DFT results

We ran PET-OMat-S+D3(BJ) (machine-learned potential) on the copper zinc indium selenide CuZnInSe3 (space group Cm, No. 8) and found that its ΔH_f is -0.5 eV per atom.

When the cadmium tantalum aluminum boride Cd2TaAlB8 (space group P6/mmm, No. 191) is calculated with PBEsol, the ΔH_f is 0.0 eV per atom.